First-principles data

Calculations on PrYCu2O4 (P-3m1) with r²SCAN (remark: 4f levels left out) yield a calculated band gap of 2.82 eV. Calculations on ScRu2Ge (scandium ruthenium germanide) (P4/mmm) with r²SCAN yield a number of electrons in occupied 4p states per Ge atom of 2.8 and an occupied Ge 4p band centre relative to EF of -3.90 eV. Calculations on Ba2GaAl4Si3 (barium gallium aluminum silicide) (P-4m2) with r²SCAN yield a formation energy from the elements of -0.30 eV/atom. With r²SCAN, we obtain for Y6AsP3S2 (C2/m) a density of states at the Fermi level of 0.25 per eV per atom. Calculations on CrPd8Pt2 intermetallic (C2/m) with r²SCAN yield a Bader partial charge averaged over Cr sites of 1.07 e, a Bader partial charge averaged over Pd sites of -0.09 e and a Bader partial charge averaged over Pt sites of -0.18 e. With r²SCAN, we obtain for Sr6In5Al intermetallic (Cmmm) a spectral reflectance R(λ) at 450 nm of 64 %, a spectral reflectance R(λ) at 550 nm of 54 %, a spectral reflectance R(λ) at 633 nm of 64 % and a spectral reflectance R(λ) at 650 nm of 65 %. Calculations on ScAu2In2 intermetallic (Pmmn) with r²SCAN yield a density of states at the Fermi level of 0.27 per eV per atom. With r²SCAN, we obtain for YCo4Sn4Ge2 (yttrium cobalt tin germanide) (I-42m) a size of the spin moment per cobalt atom with spin-orbit interaction included of 0.38 Bohr magnetons and a total spin magnetization with SOC of 1.32 μB per formula unit. Calculations on AgZnAsO4 (I-4) with r²SCAN yield a ΔE(VB1–VB2) of 0.83 eV. With r²SCAN, we obtain for TaSnSb (tantalum tin antimonide) (Fddd) a L* value of 78, an a* coordinate in CIELAB color space of -1, a yellowness (b*) of 1 and a CIELAB chroma of 2. Calculations on La3Mg2Au3Sn intermetallic (Amm2) with r²SCAN yield a mean Bader atomic volume of lanthanum of 23.7 Å^3, a mean Bader atomic volume of magnesium of 8.3 Å^3, a mean Bader atomic volume of gold of 36.5 Å^3 and a mean Bader atomic volume of tin of 30.8 Å^3. Calculations on C11H13N2O5PZn (P21) with r²SCAN+rVV10 yield a bulk modulus divided by modulus of rigidity of 2.48, a longitudinal sound velocity of 3.97 km/s, a shear wave velocity of 2.03 km/s, a Debye-averaged speed of sound of 2.28 km/s, a Debye temp. of 319 K and a minimal lattice thermal conductivity (k_min) of 0.99 W/(m K).